## Mo4Pt3Ag (#35)
r2SCAN meta-GGA results
unit-cell parameter a: 5.468 Å
b-axis length: 9.012 Å
cell parameter along the c axis: 4.977 Å

## Cs4MgP2 (R-3m)
HSE06 hybrid DFT results
calculated band gap: 1.13 eV